Simulation summary

formula; space group; method; result
K3Na2OsO6; C2/m; r2SCAN; "hole effective mass along [010] 1.9 m₀; mh at 7° to [100] 4.4 m₀; hole mass 7° off the ab-plane normal 32 m₀"
Tl3Zn2F7; #139; r2SCAN; hole effective mass in the ab plane 1.4 m₀
Sr6N2Te3; #139; r2SCAN+rVV10; "hole effective mass in the ab plane 0.95 m₀; hole effective mass along the c axis 3.4 m₀"
Bi2GaTaO7; #74; r2SCAN; "effective hole mass parallel to a 3.9 m₀; hole effective mass along the c axis 4.2 m₀; hole effective mass along [010] 5.5 m₀"
KTlRhF6; P312; r2SCAN; hole effective mass in the ab plane 14 m₀
LaBrClF; R3m; r2SCAN+rVV10; "hole effective mass in the ab plane 3.1 m₀; hole effective mass along the c axis 0.71 m₀"
triclinic ruthenium tetraphosphide; -; r2SCAN; "hole effective mass at 39° from the b axis 0.40 m₀; effective mass of holes at 29° to the ac-plane normal 1.1 m₀; hole effective mass at 41° from the c axis 1.5 m₀"
CsPO2S; P21/c; r2SCAN; "hole effective mass along [010] 28 m₀; hole mass 4° off the ab-plane normal 40 m₀"
CoMn2(PO4)3; #2; r2SCAN+U; "hole mass 11° off the ab-plane normal 1.1 m₀; hole effective mass at 11° from the b axis 5.3 m₀; mh at 14° to [100] 8.0 m₀"
RbNaMnCl4; #11; r2SCAN+U+rVV10; hole effective mass along [010] 0.77 m₀
SrMgF4; P21/c; r2SCAN; hole effective mass along the c axis 1.6 m₀
Sr3Lu2O5Br2; #139; r2SCAN; hole effective mass in the ab plane 1.2 m₀